Relaxed structures from a DFT study of In at the Σ27 (115)[1-10] symmetric tilt grain boundary in fcc Cu

They can include metastable forms and reference structures, such as a clean host or a free molecule. Learned potentials proposed many of the starting structures, and made any amorphous part.

A slab (215 Cu and 1 In atoms), relaxed in r2SCAN with the first 30 atoms held:
216
Lattice="7.5851 0 0 0 13.1378 0 0 0 37.52" pbc="T T F"
Cu 1.266 6.223 17.369
Cu 3.794 6.223 17.369
Cu 6.323 6.223 17.369
Cu 1.266 12.188 17.697
Cu 3.794 12.188 17.697
Cu 6.323 12.188 17.697
Cu 0.002 4.132 17.846
Cu 2.53 4.132 17.846
Cu 5.058 4.132 17.846
Cu 1.266 9.626 17.923
Cu 3.794 9.626 17.923
Cu 6.323 9.626 17.923
Cu 0.002 1.092 18.563
Cu 2.53 1.092 18.563
Cu 5.058 1.092 18.563
Cu 0.002 7.661 18.952
Cu 2.53 7.661 18.952
Cu 5.058 7.661 18.952
Cu 1.266 3.057 19.593
Cu 3.794 3.057 19.593
Cu 6.323 3.057 19.593
Cu 0.002 10.701 19.669
Cu 2.53 10.701 19.669
Cu 5.058 10.701 19.669
Cu 1.266 5.619 19.819
Cu 3.794 5.619 19.819
Cu 6.323 5.619 19.819
Cu 1.266 12.792 20.146
Cu 3.794 12.792 20.146
Cu 6.323 12.792 20.146
Cu 2.51 5.338 6.497
Cu 5.038 5.338 6.497
Cu 7.567 5.338 6.497
Cu 1.249 9.746 7.047
Cu 3.778 9.747 7.048
Cu 6.306 9.746 7.048
Cu 2.513 2.809 7.162
Cu 5.041 2.808 7.163
Cu 7.57 2.808 7.163
Cu 1.253 0.56 7.468
Cu 3.782 0.56 7.468
Cu 6.31 0.56 7.468
Cu 1.248 7.221 7.538
Cu 3.776 7.221 7.538
Cu 6.304 7.221 7.539
Cu 2.513 11.553 8.203
Cu 5.041 11.553 8.203
Cu 7.569 11.553 8.203
Cu 1.247 4.645 8.42
Cu 3.775 4.645 8.42
Cu 6.303 4.645 8.42
Cu 2.514 8.924 8.935
Cu 5.043 8.924 8.935
Cu 7.571 8.924 8.935
Cu 1.247 2.263 9.217
Cu 3.775 2.263 9.217
Cu 6.303 2.262 9.217
Cu 2.513 6.476 9.625
Cu 5.042 6.476 9.625
Cu 7.57 6.476 9.625
Cu 1.249 13.014 9.82
Cu 3.777 13.014 9.819
Cu 6.306 13.014 9.82
Cu 1.254 10.634 10.335
Cu 3.782 10.635 10.335
Cu 6.311 10.634 10.335
Cu 2.514 4.002 10.492
Cu 5.042 4.002 10.492
Cu 7.57 4.002 10.492
Cu 1.253 8.225 10.974
Cu 3.782 8.225 10.974
Cu 6.31 8.225 10.974
Cu 2.516 1.518 11.256
Cu 5.044 1.518 11.255
Cu 7.573 1.518 11.255
Cu 1.256 5.777 11.681
Cu 3.785 5.777 11.681
Cu 6.313 5.777 11.681
Cu 2.52 12.275 11.889
Cu 5.048 12.275 11.889
Cu 7.577 12.275 11.89
Cu 2.524 9.915 12.443
Cu 5.052 9.915 12.443
Cu 7.58 9.915 12.445
Cu 1.258 3.223 12.523
Cu 3.786 3.223 12.523
Cu 6.314 3.223 12.522
Cu 2.525 7.497 12.996
Cu 5.054 7.497 12.997
Cu 7.582 7.497 12.997
Cu 1.256 0.789 13.369
Cu 3.785 0.789 13.37
Cu 6.313 0.79 13.369
Cu 2.527 4.986 13.67
Cu 5.056 4.986 13.67
Cu 7.584 4.986 13.671
Cu 1.262 11.584 14.013
Cu 3.79 11.583 14.014
Cu 6.318 11.584 14.013
Cu 1.266 9.149 14.483
Cu 3.794 9.149 14.483
Cu 6.322 9.149 14.483
Cu 2.526 2.527 14.6
Cu 5.054 2.527 14.6
Cu 7.582 2.528 14.6
Cu 1.267 6.678 14.953
Cu 3.796 6.679 14.954
Cu 6.324 6.678 14.953
Cu 2.523 0.13 15.627
Cu 5.052 0.131 15.627
Cu 7.58 0.13 15.627
Cu 1.265 4.364 15.724
Cu 3.793 4.364 15.723
Cu 6.321 4.364 15.724
Cu 0 10.745 16.03
Cu 2.529 10.746 16.032
Cu 5.057 10.746 16.032
Cu 0.005 8.187 16.425
Cu 2.534 8.187 16.425
Cu 5.062 8.187 16.426
Cu 1.263 2.1 16.736
Cu 3.791 2.101 16.737
Cu 6.319 2.1 16.736
Cu 1.262 8.668 20.78
Cu 3.791 8.669 20.78
Cu 6.32 8.668 20.78
Cu 0.006 1.617 21.09
Cu 2.534 1.618 21.09
Cu 5.063 1.617 21.09
Cu 0 4.176 21.486
Cu 2.528 4.177 21.485
Cu 5.057 4.177 21.485
Cu 1.268 10.934 21.791
Cu 3.794 10.933 21.793
Cu 6.32 10.934 21.791
Cu 2.525 6.698 21.89
Cu 5.052 6.697 21.89
Cu 7.581 6.698 21.891
Cu 1.27 0.109 22.563
Cu 3.798 0.108 22.56
Cu 6.325 0.108 22.563
Cu 2.525 9.096 22.916
Cu 5.056 9.096 22.917
Cu 7.583 9.099 22.919
Cu 1.266 2.578 23.034
Cu 3.794 2.577 23.032
Cu 6.322 2.577 23.033
Cu 1.262 5.013 23.503
Cu 3.79 5.009 23.505
Cu 6.318 5.012 23.503
Cu 0.001 11.554 23.843
Cu 2.53 11.556 23.851
Cu 5.056 11.556 23.851
Cu 1.257 7.359 24.146
Cu 3.786 7.355 24.144
Cu 6.314 7.358 24.146
Cu 2.529 0.922 24.519
Cu 5.054 0.922 24.52
Cu 7.584 0.924 24.518
Cu 1.259 9.794 24.999
Cu 3.788 9.788 24.987
Cu 6.317 9.794 24.998
Cu 2.525 3.34 25.072
Cu 5.054 3.339 25.073
Cu 7.582 3.343 25.071
Cu 2.52 5.705 25.624
Cu 5.049 5.705 25.624
Cu 7.577 5.705 25.623
Cu 1.255 12.341 25.842
Cu 6.319 12.342 25.842
Cu 3.787 12.342 25.851
Cu 2.518 8.087 26.26
Cu 5.044 8.086 26.261
Cu 7.574 8.088 26.262
Cu 1.254 1.648 26.543
Cu 3.784 1.648 26.544
Cu 6.315 1.648 26.542
Cu 2.52 10.565 27.024
Cu 5.043 10.565 27.025
Cu 7.574 10.568 27.039
Cu 1.254 4.062 27.175
Cu 3.783 4.066 27.172
Cu 6.313 4.063 27.175
Cu 1.248 6.441 27.692
Cu 3.777 6.443 27.694
Cu 6.305 6.441 27.691
Cu 2.51 13.039 27.904
Cu 5.049 13.039 27.904
Cu 7.572 13.034 27.917
Cu 1.255 8.825 28.302
Cu 3.779 8.829 28.306
Cu 6.302 8.825 28.302
Cu 2.518 2.363 28.573
Cu 5.043 2.363 28.572
Cu 7.573 2.354 28.579
Cu 1.244 11.208 29.116
Cu 3.777 11.212 29.095
Cu 6.31 11.209 29.116
Cu 2.516 4.976 29.307
Cu 5.041 4.975 29.305
Cu 7.571 4.975 29.304
Cu 1.26 0.672 29.982
Cu 3.777 0.664 29.973
Cu 6.293 0.671 29.981
Cu 1.264 7.106 30.046
Cu 3.786 7.121 30.048
Cu 6.309 7.105 30.046
Cu 7.572 9.306 30.349
Cu 2.514 9.372 30.361
Cu 5.044 9.373 30.362
Cu 1.251 3.178 30.469
Cu 3.779 3.174 30.469
Cu 6.307 3.178 30.469
Cu 2.554 11.915 31.04
Cu 4.998 11.916 31.04
In 7.568 11.886 31.495

A slab (215 Cu and 1 In atoms), relaxed in r2SCAN with the first 30 atoms held:
216
Lattice="7.5851 0 0 0 13.1378 0 0 0 37.52" pbc="T T F"
Cu 1.266 6.223 17.369
Cu 3.794 6.223 17.369
Cu 6.323 6.223 17.369
Cu 1.266 12.188 17.697
Cu 3.794 12.188 17.697
Cu 6.323 12.188 17.697
Cu 0.002 4.132 17.846
Cu 2.53 4.132 17.846
Cu 5.058 4.132 17.846
Cu 1.266 9.626 17.923
Cu 3.794 9.626 17.923
Cu 6.323 9.626 17.923
Cu 0.002 1.092 18.563
Cu 2.53 1.092 18.563
Cu 5.058 1.092 18.563
Cu 0.002 7.661 18.952
Cu 2.53 7.661 18.952
Cu 5.058 7.661 18.952
Cu 1.266 3.057 19.593
Cu 3.794 3.057 19.593
Cu 6.323 3.057 19.593
Cu 0.002 10.701 19.669
Cu 2.53 10.701 19.669
Cu 5.058 10.701 19.669
Cu 1.266 5.619 19.819
Cu 3.794 5.619 19.819
Cu 6.323 5.619 19.819
Cu 1.266 12.792 20.146
Cu 3.794 12.792 20.146
Cu 6.323 12.792 20.146
Cu 2.511 5.337 6.495
Cu 5.04 5.337 6.495
Cu 7.568 5.336 6.495
Cu 1.25 9.745 7.046
Cu 3.779 9.746 7.047
Cu 6.307 9.745 7.047
Cu 2.514 2.808 7.162
Cu 5.042 2.808 7.161
Cu 7.571 2.808 7.162
Cu 1.254 0.56 7.467
Cu 3.783 0.56 7.466
Cu 6.311 0.56 7.467
Cu 1.248 7.22 7.538
Cu 3.777 7.22 7.538
Cu 6.305 7.22 7.538
Cu 2.514 11.552 8.202
Cu 5.042 11.552 8.202
Cu 7.571 11.552 8.202
Cu 1.248 4.645 8.419
Cu 3.776 4.645 8.419
Cu 6.305 4.645 8.419
Cu 2.515 8.923 8.934
Cu 5.044 8.923 8.934
Cu 7.572 8.923 8.934
Cu 1.248 2.263 9.216
Cu 3.776 2.263 9.216
Cu 6.304 2.263 9.216
Cu 2.514 6.476 9.625
Cu 5.043 6.475 9.624
Cu 7.571 6.476 9.625
Cu 1.25 13.014 9.819
Cu 3.778 13.014 9.818
Cu 6.306 13.014 9.818
Cu 1.255 10.634 10.334
Cu 3.784 10.634 10.334
Cu 6.312 10.634 10.334
Cu 2.515 4.002 10.491
Cu 5.043 4.002 10.492
Cu 7.572 4.002 10.491
Cu 1.255 8.226 10.974
Cu 3.783 8.225 10.974
Cu 6.312 8.225 10.974
Cu 2.517 1.518 11.255
Cu 5.045 1.518 11.255
Cu 7.573 1.518 11.255
Cu 1.257 5.776 11.681
Cu 3.785 5.776 11.68
Cu 6.314 5.776 11.681
Cu 2.521 12.275 11.888
Cu 5.049 12.275 11.888
Cu 7.577 12.275 11.888
Cu 2.526 9.916 12.443
Cu 5.054 9.915 12.443
Cu 7.582 9.916 12.443
Cu 1.258 3.223 12.522
Cu 3.787 3.223 12.522
Cu 6.315 3.223 12.522
Cu 2.526 7.497 12.996
Cu 5.055 7.497 12.996
Cu 7.583 7.497 12.996
Cu 1.256 0.789 13.369
Cu 3.785 0.789 13.37
Cu 6.313 0.789 13.37
Cu -0.001 4.986 13.67
Cu 2.528 4.986 13.67
Cu 5.056 4.986 13.67
Cu 1.262 11.584 14.012
Cu 3.791 11.584 14.013
Cu 6.319 11.584 14.013
Cu 1.266 9.149 14.482
Cu 3.795 9.149 14.482
Cu 6.323 9.149 14.482
Cu 2.526 2.527 14.599
Cu 5.054 2.528 14.599
Cu 7.583 2.527 14.599
Cu 1.268 6.679 14.953
Cu 3.797 6.679 14.953
Cu 6.325 6.679 14.953
Cu 2.523 0.13 15.627
Cu 5.052 0.13 15.63
Cu 7.581 0.13 15.627
Cu 1.265 4.364 15.723
Cu 3.793 4.364 15.724
Cu 6.321 4.364 15.724
Cu 0.001 10.745 16.03
Cu 2.529 10.745 16.03
Cu 5.058 10.745 16.031
Cu 0.006 8.187 16.425
Cu 2.534 8.187 16.425
Cu 5.062 8.187 16.425
Cu 1.263 2.101 16.737
Cu 3.791 2.101 16.735
Cu 6.319 2.1 16.736
Cu 1.262 8.667 20.779
Cu 3.791 8.669 20.777
Cu 6.319 8.669 20.777
Cu 0.006 1.619 21.091
Cu 2.535 1.619 21.091
Cu 5.063 1.619 21.095
Cu 0 4.175 21.486
Cu 2.53 4.176 21.486
Cu 5.058 4.175 21.486
Cu 1.265 10.931 21.791
Cu 3.794 10.931 21.791
Cu 6.322 10.931 21.791
Cu 2.523 6.697 21.89
Cu 5.051 6.697 21.89
Cu 7.579 6.697 21.889
Cu 1.269 0.11 22.563
Cu 3.795 0.108 22.561
Cu 6.328 0.108 22.561
Cu 2.526 9.093 22.914
Cu 5.054 9.092 22.915
Cu 7.582 9.093 22.914
Cu 1.267 2.58 23.035
Cu 3.794 2.579 23.041
Cu 6.325 2.58 23.041
Cu 1.262 5.012 23.503
Cu 3.79 5.011 23.506
Cu 6.319 5.011 23.506
Cu 0 11.553 23.842
Cu 2.528 11.553 23.842
Cu 5.057 11.553 23.842
Cu 1.256 7.356 24.146
Cu 3.784 7.354 24.148
Cu 6.313 7.354 24.148
Cu -0.001 0.928 24.52
Cu 2.527 0.927 24.521
Cu 5.056 0.924 24.51
Cu 1.259 9.79 24.989
Cu 3.787 9.792 24.99
Cu 6.317 9.791 24.989
Cu 0.001 3.345 25.083
Cu 2.522 3.345 25.083
Cu 5.054 3.344 25.083
Cu 2.518 5.702 25.629
Cu 5.049 5.703 25.629
Cu 7.58 5.702 25.629
Cu 1.258 12.342 25.83
Cu 3.787 12.343 25.831
Cu 6.314 12.344 25.831
Cu 2.516 8.086 26.258
Cu 5.045 8.091 26.257
Cu 7.575 8.086 26.258
Cu 1.255 1.653 26.547
Cu 3.787 1.653 26.536
Cu 6.309 1.654 26.536
Cu 2.516 10.568 27.021
Cu 5.045 10.571 27.021
Cu 7.573 10.568 27.021
Cu 1.254 4.057 27.212
Cu 3.779 4.062 27.193
Cu 6.314 4.063 27.193
Cu 1.249 6.443 27.696
Cu 3.781 6.451 27.689
Cu 6.303 6.451 27.689
Cu 2.518 13.038 27.883
Cu 5.043 13.042 27.888
Cu 7.568 13.038 27.883
Cu 1.25 8.826 28.297
Cu 3.779 8.833 28.297
Cu 6.306 8.833 28.297
Cu 2.512 2.344 28.59
Cu 5.043 2.347 28.576
Cu 7.575 2.344 28.59
Cu 1.248 11.202 29.096
Cu 3.776 11.213 29.096
Cu 6.305 11.213 29.095
Cu 2.527 4.997 29.309
Cu 5.041 4.989 29.305
Cu 7.556 4.996 29.308
Cu 1.248 0.574 29.957
Cu 3.777 0.638 29.982
Cu 6.305 0.638 29.983
Cu 3.788 7.133 30.047
Cu 6.31 7.133 30.047
Cu 1.257 7.126 30.051
Cu 2.516 9.367 30.353
Cu 5.044 9.379 30.355
Cu 7.572 9.367 30.353
Cu 3.82 3.175 30.482
Cu 6.263 3.175 30.482
In 1.248 3.185 30.927
Cu 2.516 11.871 31.033
Cu 5.039 11.893 31.026
Cu 7.563 11.871 31.033

A slab (215 Cu and 1 In atoms), relaxed in r2SCAN with the first 30 atoms held:
216
Lattice="7.5851 0 0 0 13.1378 0 0 0 37.52" pbc="T T F"
Cu 1.266 6.223 17.369
Cu 3.794 6.223 17.369
Cu 6.323 6.223 17.369
Cu 1.266 12.188 17.697
Cu 3.794 12.188 17.697
Cu 6.323 12.188 17.697
Cu 0.002 4.132 17.846
Cu 2.53 4.132 17.846
Cu 5.058 4.132 17.846
Cu 1.266 9.626 17.923
Cu 3.794 9.626 17.923
Cu 6.323 9.626 17.923
Cu 0.002 1.092 18.563
Cu 2.53 1.092 18.563
Cu 5.058 1.092 18.563
Cu 0.002 7.661 18.952
Cu 2.53 7.661 18.952
Cu 5.058 7.661 18.952
Cu 1.266 3.057 19.593
Cu 3.794 3.057 19.593
Cu 6.323 3.057 19.593
Cu 0.002 10.701 19.669
Cu 2.53 10.701 19.669
Cu 5.058 10.701 19.669
Cu 1.266 5.619 19.819
Cu 3.794 5.619 19.819
Cu 6.323 5.619 19.819
Cu 1.266 12.792 20.146
Cu 3.794 12.792 20.146
Cu 6.323 12.792 20.146
Cu 2.51 5.342 6.498
Cu 5.038 5.342 6.498
Cu 7.566 5.342 6.498
Cu 1.25 9.75 7.049
Cu 3.778 9.75 7.048
Cu 6.306 9.751 7.048
Cu 2.513 2.813 7.164
Cu 5.041 2.814 7.164
Cu 7.57 2.814 7.164
Cu 1.253 0.566 7.468
Cu 3.782 0.566 7.468
Cu 6.31 0.566 7.468
Cu 1.247 7.226 7.539
Cu 3.776 7.225 7.54
Cu 6.304 7.225 7.539
Cu 2.514 11.557 8.203
Cu 5.042 11.557 8.203
Cu 7.57 11.558 8.203
Cu 1.247 4.649 8.422
Cu 3.775 4.649 8.421
Cu 6.303 4.649 8.421
Cu 2.515 8.928 8.936
Cu 5.043 8.928 8.936
Cu 7.571 8.928 8.936
Cu 1.247 2.267 9.218
Cu 3.775 2.267 9.218
Cu 6.303 2.267 9.218
Cu 2.513 6.48 9.626
Cu 5.042 6.48 9.626
Cu 7.57 6.48 9.626
Cu 1.25 13.018 9.819
Cu 3.779 13.018 9.819
Cu 6.307 13.019 9.819
Cu 1.255 10.639 10.335
Cu 3.783 10.639 10.335
Cu 6.312 10.639 10.335
Cu 2.514 4.006 10.494
Cu 5.042 4.006 10.493
Cu 7.571 4.006 10.493
Cu 1.254 8.23 10.975
Cu 3.783 8.23 10.975
Cu 6.311 8.23 10.975
Cu 2.517 1.521 11.256
Cu 5.045 1.521 11.256
Cu 7.573 1.522 11.256
Cu 1.256 5.78 11.681
Cu 3.784 5.78 11.681
Cu 6.313 5.78 11.681
Cu 2.521 12.279 11.889
Cu 5.049 12.279 11.889
Cu 7.578 12.279 11.889
Cu 2.525 9.918 12.444
Cu 5.053 9.919 12.444
Cu 7.582 9.919 12.444
Cu 1.258 3.226 12.524
Cu 3.787 3.226 12.524
Cu 6.315 3.226 12.524
Cu 2.525 7.5 12.997
Cu 5.054 7.5 12.997
Cu 7.582 7.5 12.997
Cu 1.257 0.791 13.37
Cu 3.785 0.791 13.37
Cu 6.314 0.792 13.37
Cu 2.528 4.989 13.67
Cu 5.056 4.989 13.67
Cu 7.584 4.989 13.67
Cu 1.263 11.586 14.013
Cu 3.791 11.586 14.013
Cu 6.319 11.587 14.013
Cu 1.266 9.151 14.483
Cu 3.794 9.151 14.483
Cu 6.323 9.152 14.483
Cu 2.526 2.529 14.6
Cu 5.054 2.529 14.6
Cu 7.583 2.529 14.601
Cu 1.267 6.68 14.953
Cu 3.796 6.681 14.953
Cu 6.324 6.681 14.953
Cu 2.524 0.132 15.629
Cu 5.052 0.132 15.628
Cu 7.58 0.132 15.628
Cu 1.265 4.366 15.723
Cu 3.793 4.366 15.723
Cu 6.322 4.366 15.723
Cu 0.001 10.747 16.031
Cu 2.529 10.747 16.031
Cu 5.058 10.747 16.031
Cu 0.005 8.188 16.425
Cu 2.534 8.188 16.425
Cu 5.062 8.188 16.425
Cu 1.263 2.102 16.737
Cu 3.791 2.102 16.737
Cu 6.319 2.103 16.737
Cu 1.262 8.668 20.78
Cu 3.79 8.667 20.78
Cu 6.319 8.668 20.78
Cu 0.006 1.616 21.091
Cu 2.533 1.616 21.091
Cu 5.063 1.616 21.09
Cu 0 4.175 21.485
Cu 2.528 4.177 21.485
Cu 5.057 4.176 21.485
Cu 1.264 10.931 21.789
Cu 3.792 10.931 21.785
Cu 6.321 10.931 21.788
Cu 2.522 6.7 21.892
Cu 5.05 6.7 21.892
Cu 7.578 6.699 21.891
Cu 1.266 0.108 22.568
Cu 3.796 0.108 22.562
Cu 6.325 0.108 22.568
Cu 2.525 9.098 22.92
Cu 5.052 9.097 22.919
Cu 7.581 9.096 22.919
Cu 1.265 2.576 23.035
Cu 3.794 2.578 23.029
Cu 6.322 2.577 23.034
Cu 1.26 5.015 23.5
Cu 3.788 5.017 23.5
Cu 6.317 5.015 23.501
Cu 2.532 11.547 23.836
Cu 5.05 11.546 23.836
Cu 7.583 11.546 23.841
Cu 1.255 7.36 24.15
Cu 3.783 7.363 24.154
Cu 6.311 7.36 24.151
Cu 2.53 0.924 24.522
Cu 5.049 0.924 24.523
Cu 7.582 0.924 24.533
Cu 1.26 9.791 25.004
Cu 3.785 9.796 25.009
Cu 6.311 9.79 25.004
Cu 2.528 3.346 25.065
Cu 5.047 3.347 25.065
Cu 7.58 3.349 25.067
Cu 2.519 5.706 25.623
Cu 5.045 5.707 25.623
Cu 7.574 5.706 25.621
Cu 1.279 12.319 25.816
Cu 3.785 12.331 25.844
Cu 6.29 12.318 25.816
Cu 2.516 8.087 26.274
Cu 5.042 8.086 26.274
Cu 7.571 8.075 26.269
Cu 1.279 1.692 26.538
Cu 6.286 1.69 26.539
Cu 3.782 1.643 26.563
Cu 7.571 10.503 27.047
Cu 2.517 10.553 27.062
Cu 5.039 10.553 27.063
Cu 3.781 4.048 27.179
Cu 1.259 4.071 27.172
Cu 6.304 4.071 27.172
Cu 1.25 6.431 27.694
Cu 3.775 6.432 27.693
Cu 6.302 6.431 27.694
Cu 2.57 13.016 27.949
Cu 4.989 13.016 27.951
In 7.572 13.046 28.048
Cu 1.251 8.773 28.334
Cu 3.775 8.805 28.333
Cu 6.3 8.773 28.334
Cu 2.51 2.356 28.621
Cu 5.046 2.356 28.621
Cu 7.571 2.473 28.647
Cu 1.284 11.067 29.198
Cu 6.267 11.069 29.197
Cu 3.776 11.156 29.174
Cu 2.52 4.961 29.301
Cu 5.032 4.962 29.302
Cu 7.568 4.994 29.308
Cu 3.776 0.659 30.045
Cu 1.258 7.068 30.081
Cu 3.781 7.072 30.067
Cu 6.305 7.068 30.081
Cu 1.29 0.796 30.216
Cu 6.261 0.795 30.213
Cu 2.523 9.288 30.415
Cu 5.03 9.288 30.414
Cu 7.569 9.283 30.409
Cu 3.777 3.165 30.514
Cu 1.257 3.26 30.543
Cu 6.298 3.26 30.543
Cu 7.567 11.964 31.023
Cu 2.506 11.928 31.068
Cu 5.042 11.928 31.068

A slab (216 Cu and 1 In atoms), relaxed in r2SCAN with the first 30 atoms held:
217
Lattice="7.5851 0 0 0 13.1378 0 0 0 37.52" pbc="T T F"
Cu 1.266 6.223 17.369
Cu 3.794 6.223 17.369
Cu 6.323 6.223 17.369
Cu 1.266 12.188 17.697
Cu 3.794 12.188 17.697
Cu 6.323 12.188 17.697
Cu 0.002 4.132 17.846
Cu 2.53 4.132 17.846
Cu 5.058 4.132 17.846
Cu 1.266 9.626 17.923
Cu 3.794 9.626 17.923
Cu 6.323 9.626 17.923
Cu 0.002 1.092 18.563
Cu 2.53 1.092 18.563
Cu 5.058 1.092 18.563
Cu 0.002 7.661 18.952
Cu 2.53 7.661 18.952
Cu 5.058 7.661 18.952
Cu 1.266 3.057 19.593
Cu 3.794 3.057 19.593
Cu 6.323 3.057 19.593
Cu 0.002 10.701 19.669
Cu 2.53 10.701 19.669
Cu 5.058 10.701 19.669
Cu 1.266 5.619 19.819
Cu 3.794 5.619 19.819
Cu 6.323 5.619 19.819
Cu 1.266 12.792 20.146
Cu 3.794 12.792 20.146
Cu 6.323 12.792 20.146
In 2.529 11.896 5.812
Cu 2.511 5.337 6.488
Cu 5.041 5.337 6.489
Cu 7.567 5.336 6.489
Cu 1.258 9.731 6.987
Cu 3.77 9.727 6.987
Cu 6.307 9.734 7.018
Cu 2.515 2.813 7.146
Cu 5.045 2.813 7.152
Cu 7.571 2.812 7.152
Cu 1.259 0.567 7.425
Cu 3.787 0.57 7.424
Cu 6.315 0.562 7.455
Cu 1.248 7.215 7.533
Cu 3.778 7.215 7.535
Cu 6.306 7.226 7.528
Cu 5.042 11.541 8.191
Cu 7.568 11.541 8.193
Cu 1.248 4.643 8.412
Cu 3.776 4.643 8.412
Cu 6.305 4.649 8.414
Cu 2.512 11.463 8.377
Cu 2.515 8.914 8.935
Cu 5.038 8.935 8.916
Cu 7.578 8.936 8.916
Cu 1.249 2.263 9.208
Cu 3.778 2.264 9.208
Cu 6.306 2.262 9.206
Cu 2.515 6.473 9.621
Cu 5.044 6.481 9.618
Cu 7.571 6.481 9.618
Cu 1.239 13.022 9.814
Cu 3.786 13.022 9.814
Cu 6.304 13.014 9.807
Cu 6.311 10.636 10.334
Cu 1.239 10.625 10.364
Cu 3.798 10.627 10.363
Cu 2.516 4.003 10.487
Cu 5.046 4.006 10.487
Cu 7.571 4.005 10.486
Cu 1.251 8.222 10.974
Cu 3.788 8.222 10.974
Cu 6.312 8.232 10.966
Cu 2.517 1.521 11.246
Cu 5.045 1.522 11.247
Cu 7.573 1.522 11.247
Cu 1.257 5.776 11.676
Cu 3.787 5.775 11.676
Cu 6.315 5.784 11.675
Cu 2.52 12.278 11.888
Cu 5.049 12.28 11.886
Cu 7.575 12.28 11.886
Cu 2.525 9.915 12.447
Cu 5.057 9.916 12.45
Cu 1.258 3.225 12.52
Cu 3.787 3.225 12.52
Cu 6.316 3.224 12.518
Cu 7.578 9.916 12.451
Cu 2.527 7.495 12.992
Cu 5.056 7.497 12.996
Cu 7.583 7.496 12.996
Cu 1.256 0.792 13.366
Cu 3.784 0.792 13.366
Cu 6.313 0.792 13.364
Cu 2.528 4.987 13.669
Cu 5.058 4.988 13.668
Cu 7.584 4.987 13.668
Cu 1.262 11.587 14.015
Cu 3.791 11.586 14.014
Cu 6.318 11.586 14.01
Cu 1.268 9.15 14.481
Cu 3.794 9.149 14.481
Cu 6.323 9.148 14.485
Cu 2.526 2.528 14.599
Cu 5.054 2.529 14.598
Cu 7.582 2.528 14.598
Cu 1.268 6.679 14.953
Cu 3.797 6.679 14.952
Cu 6.325 6.68 14.955
Cu 2.523 0.131 15.627
Cu 5.052 0.133 15.627
Cu 7.579 0.133 15.627
Cu 1.265 4.364 15.722
Cu 3.794 4.365 15.722
Cu 6.322 4.366 15.722
Cu 0 10.747 16.03
Cu 2.529 10.746 16.032
Cu 5.058 10.747 16.03
Cu 0.007 8.188 16.424
Cu 2.535 8.188 16.424
Cu 5.062 8.188 16.425
Cu 1.262 2.102 16.736
Cu 3.791 2.102 16.736
Cu 6.319 2.103 16.738
Cu 1.262 8.669 20.779
Cu 3.791 8.669 20.779
Cu 6.319 8.668 20.779
Cu 0.006 1.618 21.091
Cu 2.534 1.618 21.091
Cu 5.063 1.618 21.091
Cu 0.001 4.176 21.487
Cu 2.529 4.176 21.486
Cu 5.058 4.176 21.486
Cu 1.265 10.932 21.791
Cu 3.793 10.932 21.791
Cu 6.321 10.932 21.791
Cu 2.524 6.699 21.89
Cu 5.052 6.698 21.891
Cu 7.581 6.698 21.891
Cu 1.269 0.108 22.562
Cu 3.797 0.108 22.562
Cu 6.326 0.108 22.562
Cu 2.526 9.095 22.916
Cu 5.054 9.095 22.917
Cu 7.583 9.095 22.917
Cu 1.267 2.579 23.034
Cu 3.795 2.579 23.034
Cu 6.324 2.578 23.034
Cu 1.263 5.013 23.505
Cu 3.791 5.013 23.505
Cu 6.319 5.013 23.505
Cu -0.001 11.553 23.845
Cu 2.528 11.553 23.845
Cu 5.057 11.553 23.844
Cu 1.257 7.357 24.148
Cu 3.785 7.357 24.148
Cu 6.313 7.357 24.148
Cu 2.527 0.925 24.519
Cu 5.055 0.926 24.519
Cu 7.584 0.926 24.519
Cu 1.259 9.79 24.994
Cu 3.787 9.79 24.994
Cu 6.315 9.79 24.995
Cu 2.526 3.344 25.074
Cu 5.054 3.344 25.073
Cu 7.583 3.344 25.073
Cu 2.521 5.705 25.63
Cu 5.049 5.705 25.628
Cu 7.578 5.705 25.628
Cu 1.257 12.342 25.835
Cu 3.786 12.342 25.835
Cu 6.314 12.342 25.835
Cu 2.517 8.086 26.263
Cu 5.045 8.085 26.262
Cu 7.574 8.085 26.262
Cu 1.256 1.654 26.542
Cu 3.784 1.654 26.542
Cu 6.312 1.654 26.542
Cu 2.515 10.569 27.026
Cu 5.043 10.569 27.026
Cu 7.572 10.569 27.026
Cu 1.256 4.063 27.183
Cu 3.784 4.063 27.183
Cu 6.313 4.063 27.182
Cu 1.25 6.443 27.699
Cu 3.778 6.443 27.698
Cu 6.306 6.443 27.698
Cu 2.515 13.041 27.891
Cu 5.044 13.042 27.891
Cu 7.572 13.042 27.891
Cu 1.248 8.83 28.302
Cu 3.776 8.83 28.302
Cu 6.305 8.829 28.301
Cu 2.516 2.352 28.581
Cu 5.045 2.352 28.581
Cu 7.573 2.352 28.581
Cu 1.248 11.212 29.098
Cu 3.777 11.212 29.098
Cu 6.305 11.211 29.098
Cu 2.514 4.981 29.315
Cu 5.043 4.981 29.315
Cu 7.571 4.981 29.315
Cu 1.25 0.648 29.978
Cu 3.778 0.648 29.978
Cu 6.306 0.648 29.979
Cu 6.312 7.127 30.05
Cu 1.255 7.127 30.05
Cu 3.784 7.127 30.05
Cu 2.514 9.375 30.356
Cu 5.043 9.375 30.356
Cu 7.571 9.375 30.356
Cu 1.251 3.173 30.469
Cu 3.779 3.174 30.469
Cu 6.308 3.173 30.469
Cu 2.512 11.903 31.022
Cu 5.04 11.903 31.022
Cu 7.569 11.903 31.022
